Computed values

rev-vdW-DF2 run on β-Si3N4(0001) with 6.0 NH2 and 6.0 NH per nm², band of the antisymmetric N-H stretch of hydrogen-bonded NH2 bonded to Si (one mode per cell) at the reacting site after the step Ru(chd)(CO)3 → Ru(chd)(CO)2* + CO (chd = 1,3-cyclohexadiene), 1.5 nm² cell (remark: such values missed their lab check in r2SCAN+rVV10; the product may have lower forms) finished: harmonic frequency = 3533 1/cm